Computed values

[r2SCAN meta-GGA] KSiB2 in I4/mmm: bulk modulus B = 44 GPa
[DFT (PBEsol)] KNdRu4P4 in C2/m: formation enthalpy = -0.82 eV/atom
[r²SCAN+rVV10] CoRhTe2I2 in Cm: cell volume per atom = 27.1 Å^3/atom
[r²SCAN+D4] AsO2Cl3 in P2_1: cell volume per atom = 22.2 Å^3/atom
[r2SCAN meta-GGA] Ag2RuAsO6 in P1: maximum local moment m_max = 1.40 μ_B, magnetization = 0.00 T, energy of the lowest non-ferromagnetic order relative to the ferromagnetic state = -49 meV per magnetic atom
[r²SCAN+rVV10] CsTl4ClF4 in P-1: density = 6.93 g/cc, cohesive energy of the solid = 3.39 eV/atom
[r2SCAN meta-GGA] GdYSeS in R3m: density = 6.47 g/cc, energy relative to the most stable decomposition products = -6 meV per atom, cohesive energy of the solid = 5.56 eV/atom, D(E_F) = 0.35 per eV per atom
[r2SCAN meta-GGA] ScOCl in Pmmn: net spin moment = 0.00 μ_B/atom